Within PET-OMat-S (machine-learned potential), Mg2Hf2Mn (No. 139) is found to have a heat of formation of -0.04 eV/atom. NbW3C4 (No. 42) was studied in rMS-RPBEl, where its electronic DOS in a window of about ±0.2 eV centered on the Fermi energy equals 0.350 states/eV per atom. Ti2MnIr2PdAl2 (No. 115) ((001) plane strained biaxially by +1.6%) was studied in MACE-MPA-0 (machine-learned potential), where its V/N equals 14.4 Å³ per atom. Within GGA-PBEsol, Pb2OPo (No. 129) is found to have a V/N of 26.9 Å³ per atom.